bare Cu2O(111) surface, ordered monolayer of the thiol C4H10S (R-SH → RS* + H*, R = butyl, H* on a surface anion), Γ = 3.23 molecules nm⁻², 1/cell | rev-vdW-DF2 (remark: this kind of calculation missed its lab check; such changes were mostly too negative; a non-stoichiometric surface may be more stable; includes a rearrangement of the surface) | change in work function on coating (the step in the vacuum level, with no band bending): -1.35 eV
α-cristobalite SiO2(101) surface with 4.9 single silanol groups per nm², ordered monolayer of the silanetriol C7H10O3Si (O-H* + R-Si(OH)3 → O-Si(OH)2R* + H2O, R = benzyl), Γ = 2.45 molecules nm⁻², 1/cell | BEEF-vdW on rev-vdW-DF2 geometries (remark: this kind of calculation missed its lab check; such changes were mostly too negative; the silanes aren't cross-linked) | change in work function on coating (the step in the vacuum level, with no band bending): -1.13 eV